RuMoN₂ (R-3m) / PBE+SOC / electronic density of states near the Fermi level (within about 0.2 eV): 0.719 states/eV per atom / avg. Fermi velocity v_F: 4.374 10⁵ m/s
PtAl₅ (P4/mmm) / PBE / electronic density of states near the Fermi level (within about 0.2 eV): 0.383 states/eV per atom / directionally averaged bare plasma frequency: 7.469 eV / ω_p (basal plane): 8.226 eV / free-carrier plasma energy in the c direction: 5.660 eV / mean ρ_0 × λ over crystal directions: 8.798 10⁻¹⁶ Ω m² / basal-plane ρλ: 7.485 10⁻¹⁶ Ω m²
CoTe (cobalt(II) telluride) (P6₃/mmc) / PBEsol / electronic density of states near the Fermi level (within about 0.2 eV): 0.795 states/eV per atom
PdAu₃Sn (P3m1), -2.25% biaxial strain in the (0001) plane / revTPSS / electronic density of states near the Fermi level (within about 0.2 eV): 0.430 states/eV per atom